DFT results

Formula & Space group & Theory & Result \\
\hline
V4W5 & C2/m & DFT (PBEsol) & ΔHf -0.1 eV atom⁻¹ \\
PdPtAg7 & P-6 & PET-OMAD-S (machine-learned potential) & cell volume per atom 16 Å^3/atom \\